compound  system  method  ⟨d(Na–O)⟩ over 6 O neighbors of the defect Na [Å]  O–O bond length at the defect [Å]
bixbyite indium sesquioxide  Na atom occupying an In lattice site, charge 0, C2 symmetry  RPBE at r2SCAN's lattice  2.236  1.516